Computed values

Q: What does r2SCAN give for vacancy-mediated tin diffusion in Ta2AlC (No. 194) (replacing aluminum, with an aluminum-site vacancy as its partner)?
A: The Sn magnetic moment in the lowest-energy configuration is 0 Bohr magnetons, the relaxation volume in the lowest-energy state is 3.4 Å3, the minimum Sn-Ta distance in the ground state is 2.81 Å and the minimum Sn-Al distance in the ground state is 3.02 Å.

Q: What does r2SCAN give for an added Sn atom in NbSi2 (P6222) (having taken the site of one Si, which it pushed off)?
A: The atomic magnetic moment of tin is 0 Bohr magnetons, the relaxation volume is 26.5 Å3, the minimum Sn-Si distance is 2.68 Å and the minimum Sn-Nb distance is 2.71 Å.